First-principles data

an O vacancy near the interface of SiO2 on Si3N4, 5.2 Å into the amorphous SiO2 from interface 2, at a site bonded to 2 Si
functional: r²SCAN
remark: one site in one model; one charge is only metastable; not converged with the cell's size; the same calculation in HSE06 missed its lab check
(+2/0) charge transition level above the VBM of amorphous Si3N4: -0.14 eV